crystal & system & theory & remark & thermodynamic charge-state transition energy (0/-1) measured from the valence band top of 4H-SiC [eV] \\
\hline
near-interfacial Al atom occupying one Si site in a stack of SiO$_{2}$ on the polar planes of 4H-SiC & SiO$_{2}$ on Si-face 4H-SiC(0001), interface 1, 5.9 Å deep in the 4H-SiC, site with 4 C neighbours & r²SCAN & one site in one model; the same calculation in HSE06 missed its lab check & 0.28 \\